## SnWS₃Se (No. 156), As_Se center, under -1% of biaxial strain in the (0001) plane, 1 in 4
DFT-PBEsol results
remark: doubtful: it includes the strain energy of another functional's geometry
substitution energy: 1.34 eV

## CdPbSTe (No. 160), Al_Pb center, 1 in 7
optB88-vdW results
remark: doubtful
substitution energy: -0.29 eV

## Ga₄Al₂As₅Sb (No. 156), Si_As center (site 2 of 5), 1 in 15
SevenNet-l3i5 (machine-learned potential) results
substitution energy: 1.49 eV

## MoP (No. 156), Te_P center, 1 in 18
MACE-MPA-0 (machine-learned potential) results
substitution energy: 2.66 eV